Simulation summary

1. Co₈MgCu₃O₁₆ (space group C222): r²SCAN+U energy of formation -1.3 eV per atom
2. Mn₃TiHfSiH₃ (space group R3m): PBEsol largest atomic moment 1.08 μB, magnetisation 0.00 T, size of the spin polarisation at Fermi level 0.00 %, lead of parallel spins over the best other order -7 meV per magnetic atom
3. FeCuAgO₂ClF (space group P4/nmm): r²SCAN+U calculated band gap 0.8 eV
4. Al₃Mn₄Mo₃Sc₂C₆ (space group P6̄2m): r²SCAN density 5.79 g/cm³, energy above competing phases 34 meV/atom, cohesive energy 5.55 eV/atom, states at Fermi level 0.38 per eV per atom
5. Dy₂Eu₃Si₃ (space group Cmm2): r²SCAN volume 26 Å³ per atom
6. Sn₂Nb₂Zr₃Si (space group Ima2): r²SCAN density 7.56 g/cm³, energy above competing phases 52 meV/atom, cohesive energy 5.74 eV/atom, states at Fermi level 0.58 per eV per atom
7. ZrK₂Rb₂Po₄ (space group P4/nmm): r²SCAN density 5.22 g/cm³, energy above competing phases 169 meV/atom, cohesive energy 2.83 eV/atom, states at Fermi level 0.38 per eV per atom
8. V₅La₂Ba₃O₁₅ (space group P4/mmm): r²SCAN energy of formation -3.1 eV per atom
9. CrBaSb (space group P4/nmm): r²SCAN+rVV10 shear modulus 23 GPa, Young's modulus 58 GPa
10. CoSc2Se4 (space group Fd-3m): r²SCAN+rVV10 volume 23 Å³ per atom
11. Os₃TiO₈ (space group Immm): r²SCAN energy of formation -1.6 eV per atom
12. Ga₂Fe₅O₁₀ (space group C2): r²SCAN+U density 5.25 g/cm³
13. GaNiSbS₄ (space group P4₁22): r²SCAN+rVV10 energy of formation -0.5 eV per atom
14. α-B₂O₃(101̄0) surface (space group P3₁21): r²SCAN+rVV10 surface energy 0.9 J/m² [experimental value: B2O3 (phase not stated): mean surface energy 0.096 J/m² (solid)]
15. YCa₂P (space group P4/nmm): r²SCAN net moment 0.0 μB per atom
16. Sn₄Pb₂SrBa₂ (space group Cmmm): r²SCAN+rVV10 volume 32 Å³ per atom
17. LiAsF₆ (space group R3̄): r²SCAN+rVV10 volume 11 Å³ per atom
18. ZnCoB (space group C2/m): r²SCAN volume 10 Å³ per atom
19. Te₂Se₂O₃ (space group P1): r²SCAN+rVV10 energy of formation -0.7 eV per atom
20. AlIn₂AsP₂ (space group P2): r²SCAN+rVV10 energy above competing phases 18 meV/atom
21. CrP₂O₇ (space group P2₁): r²SCAN+U largest atomic moment 1.77 μB, magnetisation 0.20 T
22. MoW₂O₇ (space group P2/c): r²SCAN+U+rVV10 density 8.19 g/cm³, energy above competing phases 54 meV/atom
23. LiGaBr4 (space group P21/c), (001) surface: r²SCAN+rVV10 surface energy 0.1 J/m²
24. V₂Rh₃O₁₀ (space group P4₂/mnm): r²SCAN+rVV10 density 6.29 g/cm³, cohesive energy 5.41 eV/atom, states at Fermi level 0.371 per eV per atom